Computed values

Calculations on a free-standing 2D crystal of CrTaSe4 [Pmn2_1, No. 31] (2L) with GGA-PBE yield a work function Φ of 5.22 eV.

With GGA-PBEsol, we obtain for the TlYS2(11-20) surface [R-3m, No. 166] (film thickness 4.0 Å) a surface energy γ of 0.55 J/m².

Calculations on a neutral silicon vacancy in Ni4SiGe3 [Pm, No. 6] (32-atom supercell) with r²SCAN yield an average DOS within approximately ±0.4 eV of the Fermi level of 0.307 states/eV per atom.

Calculations on LuYIr6B4 [P6/mmm, No. 191] with SCAN yield an average DOS within approximately ±0.4 eV of the Fermi level of 0.326 states/eV per atom.